Computed values

When a two-dimensional (2D) nanosheet of CdI2-type TiTe₂ (4 layers) is calculated with LDA, the density of states within about 0.2 eV of the Fermi level is 0.482 states/eV per atom. We ran PBEsol on the (110) surface plane of AlRhCo₂ [Pmmm] (8.4 Å film) and found that its density of states within about 0.2 eV of the Fermi level is 1.241 states/eV per atom, its spin polarisation near the Fermi level is -52.15 % and its largest spin moment on one atom is 1.460 μB. When the (001) surface plane of B27-TiB (4.5 Å film) is calculated with PBE, the density of states within about 0.2 eV of the Fermi level is 0.994 states/eV per atom. When the (0001) surface plane of Li₃Al₂ [R3̄m] (18.8 Å film) is calculated with r²SCAN, the density of states within about 0.2 eV of the Fermi level is 0.364 states/eV per atom. When the (110) surface plane of CuGaAl [F4̄3m] (10.1 Å film) is calculated with PBEsol (remark: doubtful), the density of states within about 0.2 eV of the Fermi level is 0.285 states/eV per atom. We ran PBE on the (110) surface plane of Al₂MnCu [P4/mmm] (6.0 Å film) and found that its density of states within about 0.2 eV of the Fermi level is 0.506 states/eV per atom, its spin polarisation near the Fermi level is -46.03 % and its largest spin moment on one atom is 3.066 μB. We ran LDA on the (11-20) surface of TaN [P-6m2] (5.8 Å film) and found that its density of states within about 0.2 eV of the Fermi level is 0.574 states/eV per atom. We ran LDA on DyLaCdZn [F4̄3m] and found that its density of states within about 0.2 eV of the Fermi level is 3.828 states/eV per atom, its mean Fermi velocity is 0.799 10⁵ m/s, its spin polarisation near the Fermi level is -71.74 % and its largest spin moment on one atom is 4.550 μB. When the (001) surface of Ni3Ga4 [C2/m] (4.6 Å film) is calculated with PBE, the density of states within about 0.2 eV of the Fermi level is 0.567 states/eV per atom. We ran PBE on the (100) surface plane of LaFe₂Si₂ [I4/mmm] (8.1 Å film) (remark: doubtful) and found that its density of states within about 0.2 eV of the Fermi level is 1.386 states/eV per atom. We ran PBEsol on the (010) surface of PdNiGe2 [Pmc21] (6.0 Å film) and found that its density of states within about 0.2 eV of the Fermi level is 0.512 states/eV per atom. We ran PBE on the (110) surface of MnAu2Al [Fm-3m] (6.8 Å film) and found that its density of states within about 0.2 eV of the Fermi level is 0.491 states/eV per atom, its spin polarisation near the Fermi level is -17.30 % and its largest spin moment on one atom is 3.946 μB.